When a neutral Ag-on-Ca antisite (Ag_Ca) in CaMg2LaAg4 (R-3m) (32-atom cell) is calculated with GGA-PBEsol, the electronic DOS in a window of about ±0.4 eV centered on the Fermi energy is 0.533 states/eV per atom.
When Re on the Cu site (Re_Cu) in Ba2CuO3 (Immm) (1 in 5) is calculated with r²SCAN, the electronic DOS in a window of about ±0.4 eV centered on the Fermi energy is 0.168 states/eV per atom, the spin polarization near the Fermi level is 16.81 % and the cell spin magnetic moment is 1.005 μ_B.
When a neutral S-site vacancy (V_S) (next to 2 Mo and 1 W) in WTiMo2S8 (Pmm2) (24-atom cell) is calculated with vdW-DF-cx, the electronic DOS in a window of about ±0.4 eV centered on the Fermi energy is 0.391 states/eV per atom.
We ran MS0 on I on the S site (I_S) (next to 3 Nb) in NbMoS2Se2 (Imm2) (25% I) and found that its electronic DOS in a window of about ±0.4 eV centered on the Fermi energy is 0.277 states/eV per atom.
We ran GGA-PBEsol on In on the Sn site (In_Sn) (site 3 of 3) in Sn4S4Se3Te (Cm) (1 in 8) and found that its electronic DOS in a window of about ±0.4 eV centered on the Fermi energy is 0.319 states/eV per atom.
When a neutral Zr-on-Ti antisite (site 3 of 3) in Zr2Ti3NbN6 (Pm) (24-atom cell) is calculated with GGA-PBEsol, the electronic DOS in a window of about ±0.4 eV centered on the Fermi energy is 0.377 states/eV per atom.
When CsCo2Se2 (I4/mmm) is calculated with WC, the electronic DOS in a window of about ±0.4 eV centered on the Fermi energy is 0.930 states/eV per atom.
We ran r²SCAN on Zr on the Ti site (Zr_Ti) (site 3 of 4) in TiVO3 (P1) (1 in 8) (remark: not the ground state) and found that its electronic DOS in a window of about ±0.4 eV centered on the Fermi energy is 0.339 states/eV per atom, its spin polarization near the Fermi level is -1.33 %, its cell spin magnetic moment is 16.22 μ_B and its highest spin moment of any atom is 1.918 μ_B.
We ran r2SCAN+SOC on a neutral Al-site vacancy (V_Al) (site 2 of 3) in WAl3 (Pmm2) (32-atom cell) and found that its electronic DOS in a window of about ±0.4 eV centered on the Fermi energy is 0.344 states/eV per atom.
We ran GGA-PBEsol on a neutral Y-on-Ir antisite (Y_Ir) in SrYIr4 (F-43m) (24-atom cell) and found that its electronic DOS in a window of about ±0.4 eV centered on the Fermi energy is 0.716 states/eV per atom.
We ran DFT-LDA on Pd2Au5AgHg (Cm) and found that its electronic DOS in a window of about ±0.4 eV centered on the Fermi energy is 0.346 states/eV per atom.
We ran rVV10 on MnS2 (Pm) (remark: doubtful: the average over energy may be far from the value at the Fermi level itself, and can even change the other way) and found that its electronic DOS in a window of about ±0.4 eV centered on the Fermi energy is 0.290 states/eV per atom.
When Sb substituting for P in BaInP (Pnma) (1 in 8) is calculated with r²SCAN, the electronic DOS in a window of about ±0.4 eV centered on the Fermi energy is 0.172 states/eV per atom.
We ran WC on Fe2Pt2Cu3Ni3 (Pm) and found that its electronic DOS in a window of about ±0.4 eV centered on the Fermi energy is 1.012 states/eV per atom, its spin polarization near the Fermi level is -38.49 % and its highest spin moment of any atom is 2.768 μ_B.
We ran r2SCAN+SOC on Ba2Ir2BGe2 (C2/m) and found that its electronic DOS in a window of about ±0.4 eV centered on the Fermi energy is 0.345 states/eV per atom.
We ran GGA-PBEsol on V3Mo5 (Im-3m) and found that its electronic DOS in a window of about ±0.4 eV centered on the Fermi energy is 0.656 states/eV per atom.
We ran OFR2 on TaNb7N8 (P-6m2) and found that its electronic DOS in a window of about ±0.4 eV centered on the Fermi energy is 0.200 states/eV per atom.
When Li2CuAs (P-3m1) is calculated with GGA-PBEsol, the electronic DOS in a window of about ±0.4 eV centered on the Fermi energy is 0.080 states/eV per atom.
We ran HSE on S on the O site (S_O) (site 2 of 2) in KSrNb2O6 (Cmmm) (1 in 18) and found that its electronic DOS in a window of about ±0.4 eV centered on the Fermi energy is 0.154 states/eV per atom.
When Pt on the Ir site (Pt_Ir) in Zr2V3Ir (R-3m) (12.5% Pt) is calculated with r2SCAN+SOC (remark: doubtful: the average over energy may be far from the value at the Fermi level itself, and can even change the other way), the electronic DOS in a window of about ±0.4 eV centered on the Fermi energy is 0.785 states/eV per atom.
We ran GAM on Ir2CoGa4 (R-3m) and found that its electronic DOS in a window of about ±0.4 eV centered on the Fermi energy is 0.582 states/eV per atom.
We ran r²SCAN on S substituting for O (site 3 of 3) in Ca6O5F (C2/m) (1 in 15) and found that its electronic DOS in a window of about ±0.4 eV centered on the Fermi energy is 0.200 states/eV per atom.
When Ag8Sn (I4/mmm) is calculated with GGA-PBEsol, the electronic DOS in a window of about ±0.4 eV centered on the Fermi energy is 0.271 states/eV per atom.
When Mo on the W site (Mo_W) in orthorhombic W2C (1 in 16) is calculated with GGA-PBEsol, the electronic DOS in a window of about ±0.4 eV centered on the Fermi energy is 0.482 states/eV per atom.
When a neutral Te-on-Sn antisite (Te_Sn) in SnGeTe3 (P-31m) (30-atom cell) is calculated with MS-PBEl, the electronic DOS in a window of about ±0.4 eV centered on the Fermi energy is 0.287 states/eV per atom.
When CaZnGa3 (I-4m2) is calculated with GGA-PBEsol, the electronic DOS in a window of about ±0.4 eV centered on the Fermi energy is 0.222 states/eV per atom.
We ran DFT-LDA on Zr on the Ti site (Zr_Ti) in Ti2O3 (Immm) (12.5% Zr) and found that its electronic DOS in a window of about ±0.4 eV centered on the Fermi energy is 0.484 states/eV per atom.
We ran GGA-PBEsol on SrNiGa3 (I4mm) and found that its electronic DOS in a window of about ±0.4 eV centered on the Fermi energy is 0.502 states/eV per atom.
We ran AM05 on Ca2PdIn8 (P4/mmm) and found that its electronic DOS in a window of about ±0.4 eV centered on the Fermi energy is 0.431 states/eV per atom.
When TiRh3 (Pm-3m) is calculated with TM, the electronic DOS in a window of about ±0.4 eV centered on the Fermi energy is 0.866 states/eV per atom.
We ran GGA-PBEsol on Hf2Pd9Sn (P4/mmm) and found that its electronic DOS in a window of about ±0.4 eV centered on the Fermi energy is 0.158 states/eV per atom.
We ran r2SCAN+D3(BJ) on Sb substituting for Se in NbW3S6Se2 (Imm2) (1 in 4) and found that its electronic DOS in a window of about ±0.4 eV centered on the Fermi energy is 0.381 states/eV per atom.